Simulation summary

STeW, two-dimensional crystal by DFT-PBE (remark: doubtful) → electron affinity 3.85 eV
La2GeBr2, sheet, +0.8% biaxial strain in its plane by DFT-r2SCAN → electron affinity 4.14 eV
SeSn, two-dimensional crystal by HSE06@PBE → electron affinity 3.21 eV
ordered SnS₀.₅Se₀.₅, two-dimensional crystal, +1.6% in-plane uniaxial strain perpendicular to the shortest lattice vector by HSE06@PBE → electron affinity 3.22 eV
ordered MoS₁.₅Se₀.₅, two-dimensional crystal by DFT-PBEsol (remark: doubtful) → electron affinity 4.24 eV
BiSb₃Te₆, two-dimensional crystal, strained +1.5% along both in-plane axes by DFT-HSE06 → electron affinity 4.41 eV
WMo3S8, sheet by DFT-PBE → electron affinity 4.22 eV
MoS3, sheet, +0.5% biaxial strain in its plane by DFT-PBEsol → electron affinity 5.56 eV
S₃Sb₂, two-dimensional crystal by DFT-r2SCAN → electron affinity 4.06 eV
BiScSe₂Te, two-dimensional crystal by DFT-HSE06 (remark: doubtful) → electron affinity 4.06 eV
MoSeTe, sheet, +1.2% biaxial strain in its plane by DFT-PBE → electron affinity 4.03 eV
GaSe, sheet, +2% biaxial strain in its plane by DFT-PBEsol → electron affinity 4.11 eV
Bi2SeTe2, sheet by SCAN (remark: doubtful) → electron affinity 4.91 eV
BiGeSbTe₄, two-dimensional crystal, strained -2% along both in-plane axes by DFT-PBE (remark: doubtful) → electron affinity 4.01 eV
Bi2Te3, sheet by PBE+D4 → electron affinity 4.31 eV
Hf₂S₄Se₂Zr, two-dimensional crystal, uniaxial strain of +3.2% parallel to the shortest primitive vector by HSE06@PBE → electron affinity 4.61 eV